Computed values

formula	space group	system	theory	remark	surface energy [J m⁻²]
ordered PbS0.25Se0.25Te0.5(010) slab	No. 12	4.4-Å-thick slab	PET-MAD-S 1.6 (machine-learned potential)	-	0.21
BeZnS2	Pna21	(100) surface, 12.4 Å film	WC	doubtful: it includes the strain energy of another functional's geometry	0.67
Sr2Cu(010) slab	No. 12	4.3-Å-thick slab	PBEsol	-	0.56
MgPb2SSe2(11-20) slab	No. 156	4.1-Å-thick slab	SCAN+rVV10	doubtful: it includes the strain energy of another functional's geometry	0.31
LaScPd2Ga2	P-3m1	(10-10) surface, 7.7 Å film	PET-MAD-S 1.6 (machine-learned potential)	-	1.35
NbV2C2(11-20) slab	No. 166	9.0-Å-thick slab	HSE06	doubtful: it includes the strain energy of another functional's geometry	3.42
SrMg2Ag(001) slab	No. 63	4.2-Å-thick slab	r2SCAN	-	0.76
vacancy-ordered double perovskite rubidium hexachlorozirconate(111) slab	No. 225	11.7-Å-thick slab	SevenNet-l3i5+D3(BJ) (machine-learned potential)	-	0.15
Cu2SiS3(010) slab	No. 43	16.5-Å-thick slab	SG4	doubtful: it includes the strain energy of another functional's geometry	0.43
Pd8AuSn2(100) slab	No. 12	13.3-Å-thick slab	HSE06	doubtful: it includes the strain energy of another functional's geometry	1.36
Mn2TiS4(010) slab	No. 12	8.2-Å-thick slab	BEEF-vdW	doubtful: it includes the strain energy of another functional's geometry	0.54
SrRuGe3(100) slab	No. 107	6.6-Å-thick slab	r²SCAN+SOC	-	0.93
ScCu3Ga2(10-10) slab	No. 194	3.6-Å-thick slab	MACE-MPA-0 (machine-learned potential)	-	1.19
Y2ScN3(010) slab	No. 71	7.1-Å-thick slab	r²SCAN+SOC	-	1.17
TaAu2Cu(110) slab	No. 99	6.1-Å-thick slab	MS-PBEl	doubtful: it includes the strain energy of another functional's geometry	1.62
scheelite-type lutetium phosphate(001) slab	-	5.5-Å-thick slab	HISS	doubtful: it includes the strain energy of another functional's geometry	0.83
L21 MnRh2Al(110) slab	-	4.2-Å-thick slab	r²SCAN+rVV10	-	2.41
Ti4Rh5Al(110) slab	No. 123	8.2-Å-thick slab	HSE06	doubtful: it includes the strain energy of another functional's geometry	2.10
Ba2GeO2Te2(010) slab	No. 11	12.8-Å-thick slab	PET-OMAD-S (machine-learned potential)	-	0.24
Pt3Pd2Zn4(10-10) slab	No. 164	11.1-Å-thick slab	r2SCAN	-	1.68
Ra2PdO3(010) slab	No. 71	8.2-Å-thick slab	r²SCAN+D3(BJ)-ATM	-	0.99
TiPo(11-20) slab	No. 194	9.3-Å-thick slab	LDA	-	0.89
Zr4TiIn3(100) slab	No. 139	10.8-Å-thick slab	r2SCAN	-	1.47
Ca2Rh2Sb(100) slab	No. 15	19.2-Å-thick slab	HSE06	doubtful: it includes the strain energy of another functional's geometry	1.11
LaIr(10-10) slab	No. 194	7.7-Å-thick slab	TM	doubtful: it includes the strain energy of another functional's geometry	1.12
ordered PbS0.5Te0.5(001) slab	No. 12	14.3-Å-thick slab	LDA	doubtful: it includes the strain energy of another functional's geometry	0.45
CaFeC	P4/nmm	(100) surface, 12.0 Å film	r2SCAN	-	1.56
Ti4RuFe3(110) slab	No. 123	4.2-Å-thick slab	r²SCAN+rVV10	-	3.02
NbRu3	I4/mmm	(100) surface, 5.8 Å film	HSE06	doubtful: it includes the strain energy of another functional's geometry	3.06
SrCa2Au3	P4/mmm	(110) surface, 12.9 Å film	HISS	doubtful: it includes the strain energy of another functional's geometry	0.58
ordered Zr0.5Ti0.5N(010) slab	No. 12	6.2-Å-thick slab	r2SCAN	-	2.82
VRu3Si2(110) slab	No. 123	4.1-Å-thick slab	PBEsol	-	2.33